Formula	System	Functional	Remark	Transition level above valence band of monolayer WSe2 (+1/-1) [eV]
interstitial hydrogen near the interface between amorphous HfO2 and monolayer WSe2	0.4 Å into the monolayer WSe2 from interface 1, bonded to 1 O at charge +1, bonded to 1 Hf at charge -1	r²SCAN+rVV10	one site in one model; its depth differs with its charge; the same calculation in HSE06 missed its lab check	0.96